Calculated properties

Q: What does DFT-r2SCAN give for LaMg2Si2 in I4/mmm?
A: The unscreened plasma energy of free electrons is 4.66 eV, the least unscreened plasma energy over polarisations is 3.28 eV, the lowest plasmon is 13.51 eV, the sunlight absorbed by an opaque piece is 46 %, the daylight through a 10 nm film is 26 % and the width of hyperbolic range is 0.00 eV.

Task: estimate the DFT-r2SCAN result for LaSc3Ni8 in P3m1.
Answer: unscreened plasma energy of free electrons 2.38 eV, least unscreened plasma energy over polarisations 2.05 eV, lowest plasmon 10.95 eV, plasmonic quality −ε1/ε2 at 633 nm 0.16, sunlight absorbed by an opaque piece 37 % and daylight through a 10 nm film 18 %

Task: estimate the DFT-r2SCAN result for Zr2Ir3Si4 in Cmce.
Answer: unscreened plasma energy of free electrons 2.90 eV, least unscreened plasma energy over polarisations 2.35 eV, lowest plasmon 20.65 eV, sunlight absorbed by an opaque piece 48 %, daylight through a 10 nm film 25 % and width of hyperbolic range 0.00 eV

Task: estimate the DFT-r2SCAN result for Rh2AgSn4 in R-3m.
Answer: unscreened plasma energy of free electrons 5.69 eV, least unscreened plasma energy over polarisations 3.38 eV, lowest plasmon 14.14 eV, plasmonic quality −ε1/ε2 at 633 nm 0.21, sunlight absorbed by an opaque piece 38 % and daylight through a 10 nm film 30 %

Task: estimate the DFT-r2SCAN result for Hf2PdCu3 in P4mm.
Answer: unscreened plasma energy of free electrons 3.42 eV, least unscreened plasma energy over polarisations 2.00 eV, lowest plasmon 11.86 eV, sunlight absorbed by an opaque piece 51 %, daylight through a 10 nm film 23 % and width of hyperbolic range 0.00 eV

Q: What does DFT-r2SCAN give for ZrZnAl in P-6m2?
A: The unscreened plasma energy of free electrons is 3.91 eV, the least unscreened plasma energy over polarisations is 2.79 eV, the lowest plasmon is 15.86 eV, the sunlight absorbed by an opaque piece is 49 %, the daylight through a 10 nm film is 28 % and the width of hyperbolic range is 0.00 eV.

Q: What does DFT-r2SCAN give for SrNi2Sn2 in C2/m?
A: The unscreened plasma energy of free electrons is 4.32 eV, the least unscreened plasma energy over polarisations is 4.09 eV, the lowest plasmon is 12.60 eV, the plasmonic quality −ε1/ε2 at 633 nm is 0.43, the sunlight absorbed by an opaque piece is 44 % and the daylight through a 10 nm film is 42 %.

Task: estimate the DFT-r2SCAN result for LaCoNiAs2 in P4/nmm.
Answer: unscreened plasma energy of free electrons 3.65 eV, least unscreened plasma energy over polarisations 2.71 eV, lowest plasmon 16.26 eV, sunlight absorbed by an opaque piece 49 %, daylight through a 10 nm film 29 % and width of hyperbolic range 0.00 eV

Task: estimate the DFT-r2SCAN result for Zr2SnC MAX phase.
Answer: unscreened plasma energy of free electrons 4.89 eV, least unscreened plasma energy over polarisations 3.64 eV, lowest plasmon 16.25 eV, sunlight absorbed by an opaque piece 47 %, daylight through a 10 nm film 26 % and width of hyperbolic range 0.00 eV

Task: estimate the DFT-r2SCAN result for Rh7Sb in Fm-3m.
Answer: unscreened plasma energy of free electrons 5.84 eV, plasmonic quality −ε1/ε2 at 633 nm 0.74, sunlight absorbed by an opaque piece 24 %, daylight through a 10 nm film 14 % and mean interband ε2 from 800 to 2500 nm 75

Q: What does DFT-r2SCAN give for ScRh3 in Pm-3m?
A: The unscreened plasma energy of free electrons is 5.98 eV, the lowest plasmon is 9.65 eV, the plasmonic quality −ε1/ε2 at 633 nm is 0.96, the sunlight absorbed by an opaque piece is 29 %, the daylight through a 10 nm film is 21 % and the mean interband ε2 from 800 to 2500 nm is 61.

Q: What does DFT-r2SCAN give for Ca2Co2RhIr2B4 in Fmmm?
A: The unscreened plasma energy of free electrons is 3.13 eV, the least unscreened plasma energy over polarisations is 2.90 eV, the lowest plasmon is 17.15 eV, the sunlight absorbed by an opaque piece is 48 %, the daylight through a 10 nm film is 29 % and the width of hyperbolic range is 0.00 eV.

Task: estimate the DFT-r2SCAN result for Y3Pt2AgIn3 in P-62m.
Answer: unscreened plasma energy of free electrons 3.86 eV, least unscreened plasma energy over polarisations 2.88 eV, lowest plasmon 11.82 eV, sunlight absorbed by an opaque piece 44 %, daylight through a 10 nm film 24 % and width of hyperbolic range 0.00 eV

Task: estimate the DFT-r2SCAN result for Mg5InSn6 in Immm.
Answer: unscreened plasma energy of free electrons 7.65 eV, least unscreened plasma energy over polarisations 5.91 eV, lowest plasmon 12.66 eV, plasmonic quality −ε1/ε2 at 633 nm 1.2, sunlight absorbed by an opaque piece 17 % and daylight through a 10 nm film 17 %

Task: estimate the DFT-r2SCAN result for PdZn in C2/m.
Answer: unscreened plasma energy of free electrons 6.96 eV, least unscreened plasma energy over polarisations 5.98 eV, plasmonic quality −ε1/ε2 at 633 nm 0.65, sunlight absorbed by an opaque piece 33 %, daylight through a 10 nm film 35 % and width of hyperbolic range 0.00 eV

Task: estimate the DFT-r2SCAN result for PdAuAl2 in P4/mmm.
Answer: unscreened plasma energy of free electrons 7.67 eV, least unscreened plasma energy over polarisations 7.38 eV, lowest plasmon 18.10 eV, plasmonic quality −ε1/ε2 at 633 nm 0.29, sunlight absorbed by an opaque piece 30 % and daylight through a 10 nm film 21 %

Q: What does DFT-r2SCAN give for Y2Pt4Ga3Sn in P-4m2?
A: The unscreened plasma energy of free electrons is 4.29 eV, the least unscreened plasma energy over polarisations is 3.46 eV, the lowest plasmon is 14.33 eV, the plasmonic quality −ε1/ε2 at 633 nm is 0.24, the sunlight absorbed by an opaque piece is 41 % and the daylight through a 10 nm film is 32 %.

Q: What does DFT-r2SCAN give for LaIrPt in Imma?
A: The unscreened plasma energy of free electrons is 3.78 eV, the least unscreened plasma energy over polarisations is 3.60 eV, the lowest plasmon is 12.78 eV, the plasmonic quality −ε1/ε2 at 633 nm is 0.24, the sunlight absorbed by an opaque piece is 40 % and the daylight through a 10 nm film is 19 %.

Task: estimate the DFT-r2SCAN result for K3Li2AlF9 in P-3m1.
Answer: unscreened plasma energy of free electrons 0.87 eV, least unscreened plasma energy over polarisations 0.03 eV, lowest plasmon 1.44 eV, width of clear window above plasmon 10.41 eV, sunlight absorbed by an opaque piece 85 % and daylight through a 10 nm film 100 %

Task: estimate the DFT-r2SCAN result for SrAlSi in P63/mmc.
Answer: unscreened plasma energy of free electrons 3.76 eV, least unscreened plasma energy over polarisations 2.83 eV, lowest plasmon 12.64 eV, sunlight absorbed by an opaque piece 59 %, daylight through a 10 nm film 41 % and width of hyperbolic range 0.09 eV

Q: What does DFT-r2SCAN give for YbCuPb in P63/mmc?
A: The unscreened plasma energy of free electrons is 3.98 eV, the least unscreened plasma energy over polarisations is 3.17 eV, the lowest plasmon is 8.53 eV, the plasmonic quality −ε1/ε2 at 633 nm is 0.08, the sunlight absorbed by an opaque piece is 43 % and the daylight through a 10 nm film is 26 %.

Task: estimate the DFT-r2SCAN result for Pt8Zn2Si in C2/m.
Answer: unscreened plasma energy of free electrons 4.27 eV, least unscreened plasma energy over polarisations 3.58 eV, plasmonic quality −ε1/ε2 at 633 nm 0.29, sunlight absorbed by an opaque piece 34 %, daylight through a 10 nm film 21 % and width of hyperbolic range 0.00 eV

Q: What does DFT-r2SCAN give for Ba2AuAl7 in P-4m2?
A: The unscreened plasma energy of free electrons is 3.78 eV, the least unscreened plasma energy over polarisations is 2.36 eV, the lowest plasmon is 11.78 eV, the sunlight absorbed by an opaque piece is 40 %, the daylight through a 10 nm film is 17 % and the width of hyperbolic range is 0.00 eV.

Q: What does DFT-r2SCAN give for MgZr5Zn6 in Immm?
A: The unscreened plasma energy of free electrons is 2.48 eV, the least unscreened plasma energy over polarisations is 1.99 eV, the lowest plasmon is 14.83 eV, the sunlight absorbed by an opaque piece is 44 %, the daylight through a 10 nm film is 21 % and the width of hyperbolic range is 0.00 eV.